| Crystal | System | Functional | Solute-to-nearest-Si distance for the W solute [Å] | Solute-to-nearest-Mo distance for the W solute [Å] | W solute charge from Bader analysis [e] | Hirshfeld magnetic moment on the W solute atom [Bohr magnetons] | Atomic volume of the W solute (Voronoi) [Å^3] |
|---|---|---|---|---|---|---|---|
| W-for-Mo substitution at the (114)[1-10] symmetric tilt grain boundary in MoSi2 with the C11b structure | most stable site, one solute atom per 0.81 nm² | DFT-r2SCAN | 2.53 | 3.11 | 0.20 | 0.00 | 14.3 |